Computed values

Calculations on H2 adsorbed on amorphous Si3N4 with 4.3 NH2 and 4.3 NH per nm², carrying the product of N-H* + MoO2Br2 → N-MoO2Br* + HBr (1.16 nm² cell) with transition-state theory on ωB97M-V//r2SCAN+rVV10 (remark: not checked against measurements; one patch of a glass that a learned potential made; the precursor's own reaction is doubtful; the slab has a lower form) yield a k_B T² d ln k_des/dT for molecular desorption at 250 °C of 0.03 eV, a lg(k_des/s⁻¹), molecular desorption, T = 150 °C of 12.5, a lg(k_des/s⁻¹), molecular desorption, T = 250 °C of 12.6, a lg(k_des/s⁻¹), molecular desorption, T = 350 °C of 12.6 and a lg(k_des/s⁻¹), molecular desorption, T = 450 °C of 12.6.